Calculated properties

## Ru(10-15) with adsorbed N2H4
rev-vdW-DF2 results
shortest bond from adsorbate N to surface Ru: 2.19 Å
longest N-H bond length within the adsorbate: 1.04 Å
N-N bond length within the adsorbate: 1.47 Å

## MeNH2 adsorbed on bare RuAl(110), molecular adsorbate, areal density 1.00 nm⁻²
RPBE results
shortest bond from adsorbate N to surface Ru: 2.29 Å

## trimethyl(pyrrolidino)silane adsorbed on bare RuO2(110), molecular adsorbate, areal density 0.85 nm⁻²
rev-vdW-DF2 results
remark: at best metastable, as a reacted form is lower in r2SCAN+rVV10
shortest bond from adsorbate N to surface Ru: 2.48 Å